MS0 run on Ni₄HfS₄ (I-42m), ε_biax = +1% in the (110) plane finished: calculated band gap = 0.0 eV
r²SCAN run on Mg2Ni2Si3 (C2/m), -2% uniaxial strain along [100] finished: calculated band gap = 0.0 eV
HSE06+D3 run on GeF4 (C2/c) finished: calculated band gap = 8.3 eV
r²SCAN run on Ag₂PdPtFe₆ (P4mm), cell parameters taken from Fe₆PtPdNi₂ finished: calculated band gap = 0.0 eV
HSE12 run on CdZn3Te4 (P-4m2) finished: calculated band gap = 2.5 eV
DD-RSH-CAM run on aluminium tetraoxycarbide (Cmc2₁) finished: calculated band gap = 6.6 eV
HSE run on AgCuAl2S4 (I-42m), at 5 GPa finished: calculated band gap = 2.9 eV
HSE run on BiGa2AlN4 (Fmm2) finished: calculated band gap = 0.6 eV
HSE run on TiMgN₂ (I-42d) finished: calculated band gap = 3.4 eV
HSE run on BeSiAs₂ (Amm2) finished: calculated band gap = 0.6 eV
GGA-PBEsol run on SnIn₂Co₂Sb (R3m) finished: calculated band gap = 0.0 eV
HSE run on strontium chromate(VI) (Pnma) finished: calculated band gap = 4.1 eV; vs observed: SrCrO4 (P21/c): band gap = 2.44 eV
r²SCAN run on HfSeTe (P3m1) (remark: doubtful: the gap is so narrow that the bands may be crossed or inverted) finished: calculated band gap = 0.1 eV
BEEF-vdW run on Fe₃YBa₂O₈ (P4/mmm) finished: calculated band gap = 0.0 eV
r²SCAN run on HfCs₂F₄Br₂ (C2/m), ε_biax = +3% in the (001) plane finished: calculated band gap = 5.6 eV
GGA-PBEsol run on Ti3Nb (Pmmn) finished: calculated band gap = 0.0 eV; vs observed: Ti3Nb (phase not stated): band gap = 0 eV (a metal, no gap)